DFT results

Formula & Space group & Theory & Cohesive energy with SOC [eV/atom] \\
\hline
IrSi3P3 & P2_1 & r²SCAN & 4.85 \\
CuIrS2 & P21/m & r²SCAN & 4.42 \\
Ca2PtScO6 & P21/c & r²SCAN & 5.57 \\
Rb2PtH6 & Fm-3m & r²SCAN & 2.77 \\
KOsF8 & P4/nmm & r²SCAN & 3.65 \\
platinum scandium oxide PtSc6O12 & R-3 & r²SCAN & 6.43 \\
PtH14C10O4 & P-1 & r2SCAN+rVV10 & 4.69 \\
potassium chromium hafnium sulfide K2CrHf2S6 & C2/m & r²SCAN & 4.79 \\
sodium hexafluorotantalate (NaTaF6) & Fm-3m & r²SCAN & 5.20 \\
sodium platinum rhodium oxide Na3PtRh3O8 & R-3m & r²SCAN & 4.35 \\
NaAlTa(PO4)3 & R3c & r²SCAN & 5.87 \\
sodium vanadium tungsten oxide NaVWO6 & Cm & r²SCAN & 5.77 \\
Ta2O2(SO4)3 & Pna21 & r²SCAN & 5.25 \\
potassium sodium hafnium fluoride KNaHfF6 & P-31c & r²SCAN & 5.12 \\
calcium iridium oxide Ca2IrO4 & Pbca & r²SCAN & 5.39 \\
Li2MgIrO4 & P2/m & r²SCAN & 4.72 \\
C12H16Cl4N2O6Pt & P-1 & r2SCAN+rVV10 & 4.60 \\
dipotassium tetrachloroplatinate (K2PtCl4) & P4/mmm & r2SCAN+rVV10 & 3.40 \\
K2Hf(BO3)2 & R-3m & r²SCAN & 6.25 \\
lithium lanthanum hafnium nitride LiLaHf2N4 & Cmcm & r²SCAN & 6.32 \\
Hf2ON2 & P1 & r²SCAN & 7.36 \\
PtO2N2 & R-3m & r2SCAN+rVV10 & 4.54 \\
Pt(NH3)2Cl2 & P4/mnc & r2SCAN+rVV10 & 3.45 \\
calcium iridium fluoride CaIrF5 & C2/c & r²SCAN & 4.52 \\
sodium octafluorotantalate (Na3TaF8) & C2/c & r²SCAN & 4.82 \\
MgTaVO6 & P42nm & r²SCAN & 6.25 \\
RbOsF8 & P4/nmm & r²SCAN & 3.65 \\
CuHfNS & R-3m & r²SCAN & 5.68 \\
Na2CaHfS4 & P2/m & r²SCAN & 4.62 \\
ordered Ta0.25Nb0.75VO5 & Pm & r²SCAN & 6.39 \\
calcium hexafluoroplatinate(IV) (CaPtF6) & P-31c & r²SCAN & 4.17 \\
rubidium iridium sulfide RbIrS2 & R-3m & r²SCAN & 4.09 \\